First-principles data

- δ-molybdenum mononitride [No. 186], C_N (site 2 of 2), 1 in 16: PBEsol lattice constant a 5.680 Å, lattice constant c 5.621 Å, mean distance from the doped site to its 6 nearest neighbours 2.147 Å, change in volume per atom 0.212 %
- RhCo [No. 187], Ni_Co, under +2% of biaxial strain in the (0001) plane, 12.5% Ni: PBEsol lattice constant a 2.672 Å, lattice constant c 4.087 Å, mean distance from the doped site to its 12 nearest neighbours 2.619 Å, change in volume per atom 0.004 %
- copper chromium disulfide [No. 160], Al_Cr, 1 in 7: r2SCAN lattice constant a 3.521 Å, lattice constant c 18.28 Å, mean distance from the doped site to its 7 nearest neighbours 2.482 Å, change in volume per atom 0.177 %
- ordered Ge₀.₆Si₀.₄ [No. 160], P_Ge (site 1 of 6), 5.56% P: PBE lattice constant a 3.979 Å, lattice constant c 48.53 Å, mean distance from the doped site to its 4 nearest neighbours 2.401 Å, change in volume per atom -0.594 %
- EuZn₃ [No. 225]: PBEsol lattice constant a 6.624 Å, density 7.956 g/cm³, mean distance to the nearest neighbour 2.868 Å, shortest distance between two atoms 2.868 Å
- ordered SnSSe₀.₅Te₀.₅ [No. 156], Sb_Te, 1 in 4: PBE+D3(BJ) lattice constant a 3.778 Å, lattice constant c 12.51 Å, mean distance from the doped site to its 3 nearest neighbours 2.862 Å, change in volume per atom 2.114 %
- ordered Mg₀.₅Zn₀.₅GeO₃ [No. 146], In_Mg, 1 in 4: PBE lattice constant a 5.080 Å, lattice constant c 14.21 Å, mean distance from the doped site to its 6 nearest neighbours 2.209 Å, change in volume per atom 3.574 %
- NaLiNb2O6 [R3], Mo substituting for Nb (site 1 of 2), 1 in 8: PBE lattice constant a 5.391 Å, lattice constant c 13.96 Å, mean distance from the doped site to its 3 nearest neighbours 1.884 Å, change in volume per atom 0.549 %
- Ga₃Al₃AsP₅ [No. 1]: PBE lattice constant a 5.546 Å, lattice constant b 6.786 Å, lattice constant c 7.838 Å
- GeHf₃O₈ [No. 115]: PBEsol lattice constant a 6.142 Å, lattice constant c 8.692 Å, density 3.727 g/cm³, mean distance to the nearest neighbour 1.849 Å, mean distance from Hf to its 4 nearest neighbours 1.928 Å
- alpha-quartz GeO2 [P3121], In substituting for Ge, 1 in 9: PBEsol lattice constant a 5.136 Å, lattice constant c 5.694 Å, mean distance from the doped site to its 4 nearest neighbours 2.035 Å, change in volume per atom 3.320 %
- Mo₃InTe₃ [No. 176]: PBE lattice constant a 9.637 Å, lattice constant c 4.604 Å [experimental value: a = 9.381 Å]